Task: estimate the transition-state theory on rev-vdW-DF2//r2SCAN+rVV10 (no better than guessing on published processes) result for the initial uptake of tricarbonyl(trimethylenemethane)ruthenium after the inhibitor benzenethiol (100 Pa; a layer with a one-molecule gap in each cell wherever it stays) on bare TiN(100) versus amorphous Si3N4 with 4.3 NH2 and 4.3 NH per nm² (precursor at 10 Pa) (remark: this method missed its lab check on sticking probabilities; first steps on ideal surfaces, not a film's selectivity; one patch of a glass that a learned potential made; the limits are for a further step that takes 1 s or no time; the slab has a lower form; this approach missed its lab check on selectivity; uptake on TiN(100) is rough).
Answer: lower limit of log10(uptake rate on TiN(100) / uptake rate on Si3N4) at 150 °C -3.5, lower limit of log10(uptake rate on TiN(100) / uptake rate on Si3N4) at 250 °C -3.3, lower limit of log10(uptake rate on TiN(100) / uptake rate on Si3N4) at 350 °C -4.4, upper limit of log10 of the uptake rate on TiN(100) over that on Si3N4 at 150 °C 1.7, upper limit of log10 of the uptake rate on TiN(100) over that on Si3N4 at 250 °C 2.2 and upper limit of log10 of the uptake rate on TiN(100) over that on Si3N4 at 350 °C 1.6